Computed values

An oxygen-site vacancy neighboring germanium-site yttrium (VO–YGe) in α-quartz GeO2 (charge 0, spin 1/2, about C1 symmetry, nucleus: O with 2 Ge at 1.77 to 1.78 Å and 1 Y at 2.90 Å, 1.78 Å from the atom with the most spin) was studied in HSE06 (remark: this charge is never the stable one), where its a_iso(¹⁷O) equals -42.8 MHz, its anisotropic ¹⁷O hyperfine coupling constant b (A∥ = a + 2b) equals -17.2 MHz, its oxygen-17 quadrupole coupling constant (QCC) equals -6.30 MHz, its asymmetry parameter η equals 0.83, its integrated spin magnetization in the atom's Voronoi volume equals 0.097 electrons and its l = 0 projected spin population in the atom's PAW sphere equals 0.005 electrons.
Within HSE06, hafnium-site titanium neighboring hafnium-site aluminum (TiHf–AlHf) in ferroelectric orthorhombic HfO2 (charge 0, spin 1/2, about C1 symmetry, nucleus: O with 1 Ti at 1.84 Å and 2 Hf at 2.23 to 2.37 Å, 2.76 Å from the atom with the most spin) (remark: a lower, rearranged state exists; the electron may be partly the host's own) is found to have an a_iso(¹⁷O) of -7.10 MHz, an anisotropic ¹⁷O hyperfine coupling constant b (A∥ = a + 2b) of -5.82 MHz, an oxygen-17 quadrupole coupling constant (QCC) of 2.06 MHz, an asymmetry parameter η of 0.29, an integrated spin magnetization in the atom's Voronoi volume of 0.033 electrons and a l = 0 projected spin population in the atom's PAW sphere of 0.001 electrons.
In on Ga's site next to a vacancy of O in β-Ga2O3 in C2/m (charge +1, spin 1/2, on the Ga site with 4 O at a mean 1.84 Å and the O site with 3 Ga at a mean 1.91 Å, about Cs symmetry, nucleus: O with 3 Ga at 1.85 to 1.90 Å, 3.37 Å from the atom with the most spin, mean of 2 alike) was studied in r2SCAN on HSE06 geometries (remark: this charge is never the stable one; in a test radical the isotropic part was over 25% off the all-electron value), where its a_iso(¹⁷O) equals -18.0 MHz and its anisotropic ¹⁷O hyperfine coupling constant b (A∥ = a + 2b) equals -3.27 MHz.
Hafnium-site cobalt (CoHf) in hafnon (HfSiO4) (charge -3, spin 1, about C2v symmetry, nucleus: O with 1 Si at 1.63 Å and 2 Hf at 2.05 to 2.38 Å, 4.57 Å from the atom with the most spin, mean of 2 alike) was studied in HSE06, where its a_iso(¹⁷O) equals -1.34 MHz, its anisotropic ¹⁷O hyperfine coupling constant b (A∥ = a + 2b) equals -0.20 MHz, its oxygen-17 quadrupole coupling constant (QCC) equals -2.92 MHz, its asymmetry parameter η equals 0.53, its integrated spin magnetization in the atom's Voronoi volume equals 0.001 electrons and its site-projected net spin of p character (PAW sphere) equals 0.001 electrons.